## PbSc2RuO6 (No. 146), +1% biaxial strain in the (0001) plane
DFT-r2SCAN results
volume per atom: 12.8 Å³ per atom

## AuAgCl6 (No. 148), -1.5% biaxial strain in the (0001) plane, other dimensions held
CHGNet 0.3.0 (machine-learned potential) results
min. optical phonon freq. at Γ (imag. as negative): -109.1 cm-1

## VWGe4 (No. 12)
DFT-r2SCAN results
electronic DOS in a window of about ±0.2 eV centered on the Fermi energy: 0.358 states/eV per atom

## La4Mg3Ga (No. 166), +1.5% uniaxial strain along [1-100]
DFT-r2SCAN results
min. optical phonon freq. at Γ (imag. as negative): 60.95 cm-1